crystal, symmetry, case, functional, remark, mean density of states in a window of roughly ±0.4 eV centred on EF [states/eV per atom], degree of spin polarisation around EF [%], net spin magnetization integrated over the cell [μB], max. atomic spin moment ms [μB]
PuRh2Si2, I4/mmm, "Ga substituting for Si, 1 in 10", GAM, not the ground state, 1.474, 71.19, 29.17, 5.334